Calculated properties

| compound | system | theory | remark | length of the Ti–H bond [Å] | minimum bond distance r$_{min}$(Ti–Ti) [Å] | longest Ti-Ti bond distance [Å] | Ti–N bond length to the adsorbate [Å] | Ti–C bond length to the adsorbate [Å] | Ti–Si bond length to the adsorbate [Å] |
|---|---|---|---|---|---|---|---|---|---|
| pristine titanium (0001) substrate | surface Ti atom (bonded to H and 9 Ti, and to N, C and Si of the adsorbate; 0.3 Å above the adsorbate-free surface's top heavy atom) beside reacted SiMe2(NMe2)2 (split into C4H10NSi (on Ti), 2 × H (on Ti) and C2H6N (on Ti)), at a coverage of 0.84/nm² | r2SCAN+rVV10 | other products may be lower | 1.96 | 2.75 | 3.07 | 2.21 | 2.37 | 2.58 |